Simulation summary

DFT-HSE06 run on NbRu2Ga (Fm-3m), on the lattice of VRu2Ga finished: density of states N(E) averaged over approximately EF ± 0.2 eV = 0.022 states/eV per atom
DFT-r2SCAN run on In5GaN5As (P3m1) (remark: without LO-TO splitting) finished: highest phonon wavenumber at q = 0 (without LO–TO splitting) = 618 cm^-1
DFT-HSE06 run on ScCu5S (P4/mmm), on the lattice of ScPd5S finished: density of states N(E) averaged over approximately EF ± 0.2 eV = 0.444 states/eV per atom
DFT-HSE06 run on AlAsO4 (F-43m) (remark: doubtful: two programs disagree under PBEsol) finished: calculated band gap = 6.09 eV
DFT-PBEsol run on Mn2GaGe (I4mm) finished: lowest optical phonon frequency at Γ (imaginary shown as negative) = 105.7 cm^-1
DFT-PBEsol run on LaYGaGe (Amm2) finished: room-temperature resistivity = 67.2 micro-ohm cm
PET-OMat-S (machine-learned potential) run on InGa3AlSb5 (Imm2) finished: bulk modulus K = 42 GPa
DFT-PBEsol run on Ag2PSe4 (I-42m) (remark: doubtful: it relaxed to a cell whose proportions differ from the given one's by over 8%) finished: density of states N(E) averaged over approximately EF ± 0.2 eV = 0.657 states/eV per atom, second-order elastic constant C11 = 30.32 GPa, second-order elastic constant C12 = 31.63 GPa, second-order elastic constant C13 = 28.20 GPa, second-order elastic constant C33 = 32.00 GPa, second-order elastic constant C44 = 2.93 GPa